First-principles data

According to r²SCAN, Ti3C (space group Immm) has a heat of formation of -0.48 eV atom⁻¹.
According to r²SCAN, BaCaGa4O8 (space group Imm2) has a heat of formation of -2.45 eV atom⁻¹.